When gamma-CuTi-type AgTi is calculated with PBEsol+DMFT, the maximum PM-phase persistent d-shell moment is 0.086 Bohr magnetons, the largest instantaneous d-shell magnetic moment is 1.674 Bohr magnetons and the quasiparticle mass renormalisation is 1.131.

When AgPd2W (P4/mmm) (-0.75% equibiaxial strain in (001)) is calculated with PBEsol+DMFT, the maximum PM-phase persistent d-shell moment is 0.000 Bohr magnetons, the largest instantaneous d-shell magnetic moment is 0.758 Bohr magnetons and the quasiparticle mass renormalisation is 1.018.

When Ni4ZnZr (F-43m) (at 2.5 gigapascals) is calculated with PBEsol+DMFT, the maximum PM-phase persistent d-shell moment is 0.068 Bohr magnetons, the largest instantaneous d-shell magnetic moment is 1.001 Bohr magnetons and the quasiparticle mass renormalisation is 1.376.

When Ir3Rh (Cmmm) is calculated with PBEsol+DMFT, the maximum PM-phase persistent d-shell moment is 0.109 Bohr magnetons, the largest instantaneous d-shell magnetic moment is 1.288 Bohr magnetons and the quasiparticle mass renormalisation is 1.047.

We ran PBEsol+DMFT on CoTi2N (Cmcm) and found that its maximum PM-phase persistent d-shell moment is 0.212 Bohr magnetons, its largest instantaneous d-shell magnetic moment is 1.579 Bohr magnetons and its quasiparticle mass renormalisation is 1.310.

We ran PBEsol+DMFT on AlPtRhMn (F-43m) and found that its maximum PM-phase persistent d-shell moment is 3.907 Bohr magnetons and its largest instantaneous d-shell magnetic moment is 4.012 Bohr magnetons.

When NiO2F2 (P-1) is calculated with PBEsol+DMFT, the maximum PM-phase persistent d-shell moment is 0.000 Bohr magnetons and the largest instantaneous d-shell magnetic moment is 1.328 Bohr magnetons.

We ran PBEsol+DMFT on L12 Pd3Sn (Pm-3m) (+0.75% biaxial strain in the (111) plane) and found that its maximum PM-phase persistent d-shell moment is 0.000 Bohr magnetons, its largest instantaneous d-shell magnetic moment is 0.674 Bohr magnetons and its quasiparticle mass renormalisation is 1.028.

When Fe3Ge (Pm-3n) is calculated with PBEsol+DMFT, the maximum PM-phase persistent d-shell moment is 1.703 Bohr magnetons, the largest instantaneous d-shell magnetic moment is 2.306 Bohr magnetons and the quasiparticle mass renormalisation is 4.136.

We ran PBEsol+DMFT on VWGe2Si2 (Amm2) and found that its maximum PM-phase persistent d-shell moment is 0.219 Bohr magnetons, its largest instantaneous d-shell magnetic moment is 1.840 Bohr magnetons and its quasiparticle mass renormalisation is 1.175.

We ran PBEsol+DMFT on La2AuNi2 (Immm) and found that its maximum PM-phase persistent d-shell moment is 0.073 Bohr magnetons, its largest instantaneous d-shell magnetic moment is 1.007 Bohr magnetons and its quasiparticle mass renormalisation is 1.198.

We ran PBEsol+DMFT on ordered Zr0.5Ti0.5Zn2 (F-43m) (+1.5% equibiaxial strain in (001)) and found that its maximum PM-phase persistent d-shell moment is 1.141 Bohr magnetons, its largest instantaneous d-shell magnetic moment is 1.980 Bohr magnetons and its quasiparticle mass renormalisation is 1.689.

We ran PBEsol+DMFT on RhCuS2 (P-3m1) and found that its maximum PM-phase persistent d-shell moment is 0.000 Bohr magnetons and its largest instantaneous d-shell magnetic moment is 1.183 Bohr magnetons.

When A15 PdTi3 is calculated with PBEsol+DMFT, the maximum PM-phase persistent d-shell moment is 0.249 Bohr magnetons, the largest instantaneous d-shell magnetic moment is 1.669 Bohr magnetons and the quasiparticle mass renormalisation is 1.243.

We ran PBEsol+DMFT on Ti2Ta2CN (P-3m1) and found that its maximum PM-phase persistent d-shell moment is 0.100 Bohr magnetons, its largest instantaneous d-shell magnetic moment is 1.527 Bohr magnetons and its quasiparticle mass renormalisation is 1.087.

When MoTe2 (Pnnm) is calculated with PBEsol+DMFT, the maximum PM-phase persistent d-shell moment is 0.171 Bohr magnetons, the largest instantaneous d-shell magnetic moment is 1.774 Bohr magnetons and the quasiparticle mass renormalisation is 1.160.

When Cu2Ni (P-62m) is calculated with PBEsol+DMFT, the maximum PM-phase persistent d-shell moment is 0.207 Bohr magnetons, the largest instantaneous d-shell magnetic moment is 0.974 Bohr magnetons and the quasiparticle mass renormalisation is 1.614.

We ran PBEsol+DMFT on WV2Ta3 (Cmmm) and found that its maximum PM-phase persistent d-shell moment is 0.515 Bohr magnetons, its largest instantaneous d-shell magnetic moment is 1.927 Bohr magnetons and its quasiparticle mass renormalisation is 1.281.

When Fe4PdCr (F-43m) is calculated with PBEsol+DMFT, the maximum PM-phase persistent d-shell moment is 4.074 Bohr magnetons and the largest instantaneous d-shell magnetic moment is 4.213 Bohr magnetons.

We ran PBEsol+DMFT on RuSn2 (I4/mcm) (-2% biaxial strain in the (110) plane) and found that its maximum PM-phase persistent d-shell moment is 0.138 Bohr magnetons, its largest instantaneous d-shell magnetic moment is 1.451 Bohr magnetons and its quasiparticle mass renormalisation is 1.150.

When NiSi2 (Pnnm) is calculated with PBEsol+DMFT, the maximum PM-phase persistent d-shell moment is 0.013 Bohr magnetons, the largest instantaneous d-shell magnetic moment is 0.975 Bohr magnetons and the quasiparticle mass renormalisation is 1.067.

We ran PBEsol+DMFT on Mn2La2O3Te2 (I4/mmm) (-2.4% (100) biaxial strain, out-of-plane dimension fixed) and found that its maximum PM-phase persistent d-shell moment is 4.752 Bohr magnetons and its largest instantaneous d-shell magnetic moment is 4.778 Bohr magnetons.

When NbAl (P21/m) is calculated with PBEsol+DMFT, the maximum PM-phase persistent d-shell moment is 0.135 Bohr magnetons, the largest instantaneous d-shell magnetic moment is 1.731 Bohr magnetons and the quasiparticle mass renormalisation is 1.101.

When CuKCs2F6 (Fm-3m) (-1.6% equibiaxial strain in (111)) is calculated with PBEsol+DMFT, the maximum PM-phase persistent d-shell moment is 1.793 Bohr magnetons and the largest instantaneous d-shell magnetic moment is 1.841 Bohr magnetons.